DFT results

Measurements on GaSb (F-43m) find a density of 5.6137 g/cm³ (single crystal, 298 K).
Q: What does PBEsol give for wurtzite GaSb (started as wurtzite)?
A: The mass density is 5.573 g/cm^3, the mean nearest-neighbour (NN) spacing is 2.643 angstrom, the a-axis length is 4.308 angstrom, the lattice parameter c is 7.099 angstrom and the closest interatomic contact involving gallium is 2.643 angstrom.

Experiment gives ScN (Fm-3m) a density of 4.2 g/cm³.
Q: What does PBE give for ScN [P-6m2]?
A: The mass density is 4.127 g/cm^3, the mean nearest-neighbour (NN) spacing is 2.287 angstrom, the a-axis length is 3.110 angstrom, the lattice parameter c is 2.831 angstrom and the closest interatomic contact involving scandium is 2.287 angstrom.

Q: What does PBE give for Pt2Co21B6 [Fm-3m]?
A: The mass density is 9.699 g/cm^3, the mean nearest-neighbour (NN) spacing is 2.119 angstrom, the a-axis length is 10.51 angstrom and the average Pt-site bond length (4 nearest neighbors) is 2.428 angstrom.

Task: estimate the PBEsol result for NbTiGe2 [Pmmm].
Answer: mass density 7.426 g/cm^3, mean nearest-neighbour (NN) spacing 2.621 angstrom, a-axis length 3.616 angstrom, length of lattice vector b 3.795 angstrom, lattice parameter c 4.660 angstrom and average Nb-site bond length (12 nearest neighbors) 2.859 angstrom

Task: estimate the r2SCAN result for Ga3NPAs [P3m1].
Answer: mass density 5.060 g/cm^3, mean nearest-neighbour (NN) spacing 2.184 angstrom, a-axis length 3.700 angstrom, lattice parameter c 9.107 angstrom and mean radius of the first coordination shell around the gallium site 2.264 angstrom

Q: What does PBEsol give for LiInO2 [P6_3/mmc]?
A: The mass density is 4.728 g/cm^3, the mean nearest-neighbour (NN) spacing is 1.880 angstrom, the a-axis length is 3.287 angstrom, the lattice parameter c is 11.54 angstrom and the average Li-site bond length (2 nearest neighbors) is 1.774 angstrom.

Q: What does LDA give for ZnAl2SiO6 [I4/m]?
A: The mass density is 4.154 g/cm^3, the mean nearest-neighbour (NN) spacing is 1.769 angstrom, the a-axis length is 5.486 angstrom, the lattice parameter c is 6.466 angstrom and the average Al-site bond length (4 nearest neighbors) is 1.980 angstrom.

Task: estimate the PBEsol result for Ag3Ni3Sn2 [P4mm].
Answer: mass density 10.04 g/cm^3, mean nearest-neighbour (NN) spacing 2.646 angstrom, a-axis length 4.015 angstrom, lattice parameter c 7.560 angstrom and mean radius of the first coordination shell around the nickel site 2.700 angstrom

Task: estimate the r2SCAN result for MgSnSeTe [Ima2].
Answer: mass density 5.070 g/cm^3, mean nearest-neighbour (NN) spacing 2.768 angstrom, a-axis length 7.032 angstrom, length of lattice vector b 7.756 angstrom, lattice parameter c 8.398 angstrom and average Mg-site bond length (4 nearest neighbors) 2.739 angstrom

Q: What does PBE give for In3NPAs [P3m1]?
A: The mass density is 5.407 g/cm^3, the mean nearest-neighbour (NN) spacing is 2.408 angstrom, the a-axis length is 4.044 angstrom, the lattice parameter c is 10.07 angstrom and the mean radius of the first coordination shell around the indium site is 2.488 angstrom.

Task: estimate the PBE result for HfWSe4 [Pc].
Answer: mass density 8.345 g/cm^3, mean nearest-neighbour (NN) spacing 2.580 angstrom, a-axis length 6.407 angstrom, length of lattice vector b 6.373 angstrom, lattice parameter c 6.726 angstrom and lattice parameter β (conventional cell) 100.6 °

Task: estimate the PBE result for Pb2SnTiO6 [P4/mmm].
Answer: mass density 8.492 g/cm^3, mean nearest-neighbour (NN) spacing 2.154 angstrom, a-axis length 4.055 angstrom, lattice parameter c 8.050 angstrom and average Sn-site bond length (6 nearest neighbors) 2.048 angstrom